Calculated properties

Formula & System & Functional & off-center displacement of W [Å] \\
\hline
aluminum nitride & W_{Al} center, q = +2, 1 unpaired spin & r²SCAN & 0.14 \\